Compound  Symmetry  Case  Method  Result
Sn2BiTaO6  No. 38  -  DFT-PBEsol  hole mass (harmonic mean over directions) 0.662 m_e
ordered Ga0.5In1.5O3  No. 6  under uniaxial strain of +3% in the [100] direction, other dimensions fixed  HSE06@PBE  computed band gap 2.18 eV
FeNi2B3  C2/m  +2.25% shear strain between [100] and [010]  DFT-PBE  density of states within about 0.4 eV of the Fermi level 0.450 states/eV per atom; spin polarisation near the Fermi level -16.87 %; largest spin moment on one atom 0.745 μB; energy relative to the unstrained cell 1.901 meV/atom; shear stress 3.373 GPa
Co3Au3InSn  Pmm2  -  SCAN  magnetic moment 0.67 μB/atom